DFT results

Task: estimate the rev-vdW-DF2 result for SnCl4 on unpassivated, bare W(110) (coverage 0.88 per nm², reacted: split into Sn (on W) and 4 × Cl (on W), 4 Sn-Cl bonds opened).
Answer: min. d(Sn–W), adsorbate Sn to surface W 2.75 Å